Calculated properties

At the HISS level, cubic Al4PN3 [Pm-3m, No. 221] shows an electron effective mass of 0.28 m0.
According to GGA-PBEsol, trigonal Cs2LiAlCl6 [P-3m1, No. 164] has an electron effective mass of 0.55 m0.
According to LDA, cubic NaAg3ZrSe4 [P-43m, No. 215] has an electron effective mass of 0.24 m0.
According to WC, rhombohedral LiK2BiBr6 [R3, No. 146] has an electron effective mass of 0.76 m0.
At the WC level, CaCdO2 [P3121] shows an electron effective mass of 0.37 m0.
According to HSE06+D3(BJ), monoclinic ordered Zr0.5Ti0.5Se2Br2 [C2, No. 5] has an electron effective mass of 0.89 m0.
According to LDA, cubic Na8SeO3 [Pm-3m, No. 221] has an electron effective mass of 0.29 m0.
At the r2SCAN+D3(BJ) level, rhombohedral LiIrSe2 [R-3m, No. 166] shows an electron effective mass of 0.58 m0.